Computed values

We ran PBEsol ΔSCF on r2SCAN+rVV10 geometries on a surface O atom (bonded to 2 H and 2 La; donating an H bond to F, donating an H bond to O; 0.1 Å above the adsorbate-free surface's top heavy atom) beside reacted HF (split into F (on La) and H (on O)) on hydroxylated hexagonal La$_2$O$_3$(0001) (10.0 OH/nm²) (adsorbate coverage of 0.83 per nm²) (remark: its lab check passed, but had no case like this; one of several forms of this termination; the surface is metastable, as it has a lower form; other products may be lower; a little less sure, as it converged slowly) and found that its core-level O 1s binding energy (from the vacuum level of the adsorbate-free surface, calibrated to one measured line) is 536.18 eV.
When gaseous ScEt2(OH) (name: diethyl(hydroxo)scandium) is calculated with r2SCAN-D4//ωB97X-D3(BJ) (remark: not checked against measurements), the vertical ionization energy is 7.56 eV, the adiabatic ionization energy is 7.03 eV, the adiabatic electron affinity (the anion is rearranged) is 0.37 eV and the anion vertical detachment energy (the anion is rearranged) is 0.80 eV.
We ran r2SCAN on r2SCAN+rVV10 geometries on a Cl atom (bonded to Hf; one of 4 alike) of intact adsorbed HfCl4 on (101) face of alpha-cristobalite (SiO$_2$) bearing 4.9 OCH$_3$ groups per square nanometer (adsorbate coverage of 0.61 per nm²) and found that its Bader charge of Cl (ground state) is -0.64 e, its Bader charge of Cl (with the core hole, counting its charge) is 0.06 e, its adsorbate's gain of Bader electrons with the core hole (which overstates the charge transfer) is 0.11 and its range of the initial-state Cl 2p3/2 shifts over the like atoms (highest less lowest) is 0.52 eV.
We ran LAK on r2SCAN geometries on an O atom (bonded to 2 Ga and 1 Zn at 1.83 to 1.95 Å) (the highest in coupling of 4 such) in amorphous Ga-Zn-O with Ga:Zn = 2:1 (defect-free, melt-quenched sample 6) (remark: such values missed their lab check; a learned potential made the glass) and found that its quadrupole coupling C_Q of ¹⁷O is 5.17 MHz.
In the lab, undoped OsAl (Pm-3m) shows a band gap of 0 eV (a metal, no gap). We ran r²SCAN on a free-standing 0.57 nm diameter [110] nanowire of OsAl in Pm-3m (8 atoms per repeat, as Al4Os4) (remark: partly reconstructed from the ideal cut) and found that its calculated band gap is 0.09 eV.
We ran HSE06 on a vacancy–F defect pair (V$_{\mathrm{Ge}}$–F$_{\mathrm{i}}$) in Ge (germanium) (most stable geometry for each charge state) (remark: the spin is unsure; it may have changed its form) and found that its transition level above the valence band top at -2% biaxial strain in the (001) plane in the most favourable orientation (0/-1) is 0.338 eV and its transition level above the valence band top at +2% biaxial strain in the (001) plane in the most favourable orientation (0/-1) is 0.136 eV.
We ran r2SCAN+rVV10 on the band of the scissor of SiH2 bonded to Cl and Ge (one mode per cell) at the reacting site after the step SiH3Cl(g) → SiH2Cl* + H* (at neighbouring atoms of two dimers in one row (bare Si and bare Ge)) on clean Si(001)-2×1 (2.4 nm² cell) (remark: not checked against measurements; the product may have lower forms) and found that its infrared intensity (per cell, field normal to the surface) is 22 km/mol.
When a Fe–In defect pair (FeGa–InGa) in beta-gallium oxide (charge 0, spin 5/2, on the Ga site with 6 O at a mean 2.00 Å and the Ga site with 6 O at a mean 2.00 Å, about C1 symmetry, nucleus: Ga with 4 O at 1.82 to 1.85 Å, 3.35 Å from the atom with the most spin) is calculated with HSE06, the quadrupole coupling eQVzz/h of ⁶⁹Ga is 12.9 MHz, the field-gradient asymmetry η is 0.72, the net spin on the atom (in its Voronoi cell) is 0.007 electrons, the net s spin on the atom (in its PAW sphere) is 0.002 electrons, the net p spin on the atom (in its PAW sphere) is 0.004 electrons and the net d spin on the atom (in its PAW sphere) is 0.003 electrons.
When the gas-phase ligand exchange NbCl5 + GeH4 → NbHCl4 + GeH3Cl is calculated with ωB97M-V//ωB97X-D3(BJ), the Eckart tunneling factor at the highest transition state (100 °C) is 1, the Eckart tunneling factor at the highest transition state (200 °C) is 1, the Eckart tunneling factor at the highest transition state (300 °C) is 1 and the Eckart tunneling factor at the highest transition state (400 °C) is 1.
When the etch step *InF + HF(g) → *InF-F + H (on 1 As) (HF splitting its H-F bond; once the site has reacted with 1 HF) on bare In$_{0.5}$Ga$_{0.5}$As(110) slab (simulation box with 1.46 nm² in-plane area) is calculated with HSE06-D3(BJ)//r2SCAN+rVV10 (remark: not checked against measurements; other bonds change too; the alloy is an ordered stand-in; the product isn't quite the equation's), the reaction energy (from the separated reactants to the product) is -0.52 eV.
We ran PW6B95-D3(BJ)//ωB97X-D3(BJ) on the gas-phase oxidative-addition pathway from MoBr$_4$ + H$_2$O to MoH(OH)Br$_4$ (remark: the same calculation in ωB97M-V missed its lab check on transition metals' reaction enthalpies; a species has a lower, rearranged form; the path may end in a higher isomer of the product) and found that its reaction enthalpy at 298 K is 109.9 kJ/mol.
We ran HSE06 on a regular Si-Si bond with added OH near the interface of Si4O5N2 on Si(001) (1.0 angstroms inside the silicon from interface 1) (remark: one site in one model; a lower structure may be missing; not checked against measurements) and found that its passivation reaction energy (negative if exothermic) exchanging atoms with O2 molecules and H2 molecules (Fermi level at mid-gap of Si) is -3.45 eV and its passivation reaction energy (negative if exothermic) from H2O, releasing 1/2 H2 (Fermi level at mid-gap of Si) is -0.83 eV.